First-principles data

We ran DD-PBE0 on HSE06 geometries on a Si-site vacancy (VSi) in 4H-SiC (4H polytype, charge -3, spin 1/2, on the quasi-cubic site of Si, about Cs symmetry) and found that its total carbon spin population is 0.95 electrons and its total silicon spin population is 0.05 electrons.